orthorhombic PbHf3O8 in Immm, No. 71; r2SCAN (remark: doubtful: the cell and its end members may not have kept one structure); mixing energy relative to PbO2 and HfO2 in the P42/mnm structure: 20.77 meV/atom
orthorhombic Pb3HfO8 in Immm, No. 71; PBEsol0 (remark: doubtful: the cell and its end members may not have kept one structure); mixing energy relative to PbO2 and HfO2 in the P42/mnm structure: 17.45 meV/atom
tetragonal PbHfO4 in I4_1md, No. 109; PBEsol0 (remark: doubtful: the cell and its end members may not have kept one structure); mixing energy relative to PbO2 and HfO2 in the P42/mnm structure: 32.49 meV/atom